Simulation summary

crystal & case & method & remark & result \\
\hline
dissociation of Ta(NH$_2$)F$_2$* into Ta(NH)F$_2$* and H* on N-terminated ε-TaN(10-11) & - & RPBE//rev-vdW-DF2 & this method puts whole depositions too far uphill & reaction energy (each species adsorbed separately) -1.00 eV \\
V_O in a-In-Ga-O (In:Ga = 1:2) & N = 180 atoms, sample 3 & r2SCAN + transition-state theory & a learned potential made the glass; not checked against measurements & activation energy of the defect's diffusivity (charge +2, 100 to 400 °C) 1.03 eV; log10 of the diffusivity's Arrhenius prefactor in cm²/s (charge +2, 100 to 400 °C) -0.8 \\